the unimolecular dissociation pathway TiCl2(OH)2⁻ → OH⁻ + TiCl2(OH) in vacuum was studied in ωB97M-V//ωB97X-D3(BJ) (remark: not checked against measurements), where its dissociation energy D_0 equals 4.52 eV. Within r²SCAN+rVV10 with HSE06 band edges, B on S's site in 2H-WS2 (P63/mmc) (remark: not converged with the cell's size) is found to have an acceptor ionization energy (0/−1) of 0.28 eV and a (0/−1) thermodynamic transition level below the conduction band edge of 1.30 eV.